Simulation summary

1. Sr2FeWO6 (P21/c, monoclinic): r²SCAN+U calculated direct gap Eg^dir 1.65 eV
2. ErBi2O4Br (P4/mmm, tetragonal): DFT-HSE06 (remark: 4f levels left out) calculated direct gap Eg^dir 2.81 eV